Simulation summary

When Sn2C3Si3 in P3m1 (at 2 GPa) is calculated with MACE-MPA-0 (machine-learned potential), the volume is 15.7 Å^3/atom.